| Crystal | Space group | Case | Method | Remark | Result |
|---|---|---|---|---|---|
| bare Mo(110) | - | C atom (bonded to 3 H and Al) of intact adsorbed AlHMe2, coverage 0.89 per nm² | r2SCAN ΔSCF on r2SCAN+rVV10 geometries | its lab check passed, but had no case like this; partly dissociated, with a bond stretched by over 18%; at best metastable, as a reacted form is lower | C 1s core-level binding energy (CLBE, Fermi-level reference, aligned to one measured peak) 283.46 eV |
| β-Ga2O3 | C2/m | Fe on Ga's site, octahedral Ga site, charge +1, 2 unpaired electrons, no free-carrier scattering, 1e20 defects/cm³ | r2SCAN + T-matrix and Boltzmann transport | this method missed its lab check on dopants that give free carriers; the defect's scattering is probably a little low; leaves out scattering by the defect's spin or reorientation; the change in the bonds probably reaches beyond the atoms calculated; the longest shear waves are probably too slow | average rate of phonon scattering by defects at 1 THz 0.080 ns⁻¹ |
| freestanding Hf0.5Zr0.5O2 membrane with (101) faces and 6 cation layers, derived from the tetragonal P42/nmc polymorph | - | indexed on a 3.6 × 3.6 × 5.2 Å cell, Hf and Zr in alternate planes, with 2 H2O taken up on each face, doped with 2 Gd for Hf and 1 O vacancy per 45 Å² cell, dopants in the second cation layer at the face with the higher vacuum level before doping | one-shot HSE06 on r2SCAN+rVV10 orbitals and geometries | the same calculation in r2SCAN+rVV10 missed its lab check; includes a lasting rearrangement of the host; includes a move of the O vacancy to the surface | segregation energy (mid-film reference, negative values favorable) -0.083 eV per Gd |
| the gas-phase ligand exchange Nb((CH3)3CN)(N(CH3)2)3 + SiH2I2 → Nb((CH3)3CN)(N(CH3)2)2I + SiH2IN(CH3)2 | - | - | r2SCAN-D4//ωB97X-D3(BJ) | not checked against measurements | singlet TS enthalpy at 298 K with respect to the isolated reactants (step 2 of 2) -34.8 kJ mol⁻¹ |
| amorphous In-Ga-O with In:Ga = 1:2 | - | Ga atom (bonded to 4 O; 3.37 Å from the defect) at an O vacancy holding one H (charge -1; as H on metal; the missing O was bonded to 1 In and 3 Ga; nearest metals Ga at 1.7 Å, Ga at 1.9 Å, Ga at 2.2 Å, In at 2.5 Å and Ga at 3.4 Å) | HSE06 on r2SCAN geometries | such values missed their lab check; a learned potential made the glass; it may ionize in a larger cell; metals trap two of the electrons, and in HSE06 such forms are almost never as stable as charge +1 | C_Q (e²qQ/h) of ⁷¹Ga -16.8 MHz |
| amorphous InGaZnO4 with 6.9 OH per nm² | - | reaction O-H* + O-TiCl3* → (O)2TiCl2* + HCl (later ligand exchange; following O-H* + TiCl4 → O-TiCl3* + HCl; the grafted Ti is bonded to one O and one OH of the surface), 1.16 nm² cell | HSE06-D3(BJ)//r2SCAN+rVV10 | not checked against measurements; one patch of a glass that a learned potential made | reaction energy to the separated products 0.77 eV; reaction energy with the products still adsorbed 0.35 eV; energy required to desorb the gaseous product 0.41 eV |
| SiC | P63mc | Be on Si's site at the C core of the basal 30° Shockley partial, 4H polytype, Burgers vector 1/3⟨1-100⟩, line along ⟨11-20⟩, glide plane (0001), core structure: glide set, with its core atoms paired along the line, one defect per 12.3 Å of line | r2SCAN | this method missed its lab check in Si | binding energy to the dislocation (positive = attractive) at a Fermi level 0.44 eV above the VBM 1.15 eV; binding energy to the dislocation (positive = attractive) at a Fermi level 1.85 eV above the VBM 0.15 eV |
| monoclinic HfO2 | P21/c | W on Hf's site next to interstitial H, charge -1, spin 1, about C1 symmetry, nucleus: Hf with 7 O at 2.03 to 2.27 Å, 3.3 Å from the atom with the most spin | HSE06 | hardly checked against measurements for such a metal; the isotropic part lacks core polarization | isotropic hyperfine coupling constant of ¹⁷⁷Hf 12.3 MHz; ¹⁷⁷Hf dipolar HFC A_dip (A∥ = A_iso + 2A_dip) 0.36 MHz |